DFT results

wurtzite GaN (space group P63mc), -1.5% biaxial strain in the (0001) plane
functional: DFT (LDA)
E$_{strain}$: 7.138 meV atom⁻¹
average in-plane stress (tensile positive): -7.019 GPa